DFT results

We ran r²SCAN+D3(BJ) on Cu substituting for Si in CdI2-type SiS2 in P-3m1 (1 in 9) (remark: doubtful: the moment doesn't fit the electron count, so bands are partly filled on this k-mesh) and found that its net spin moment of the cell is 0.594 μB and its largest spin moment on one atom is 0.182 μB.
We ran r²SCAN+rVV10 on Mo on the Ta site in cubic TaAlMg₄O₈ in F4̄3m (substituted fraction x = 1/4) and found that its net spin moment of the cell is 1 μB and its largest spin moment on one atom is 0.566 μB.
We ran DFT (PBEsol) on Br on the O site in zircon-type hafnium(IV) silicate (substituted fraction x = 1/24) and found that its net spin moment of the cell is 1 μB and its largest spin moment on one atom is 0.228 μB.
We ran r²SCAN+rVV10 on Au on the Ti site in monoclinic TiS₃ (titanium trisulphide) in P2₁/m (substituted fraction x = 1/8) and found that its net spin moment of the cell is 1 μB and its largest spin moment on one atom is 0.227 μB.